Hf₃FeAl₃Si₂ (P6̄2m) | DFT (r2SCAN) | d ln M/d ln V 6.11 | bulk modulus 139 GPa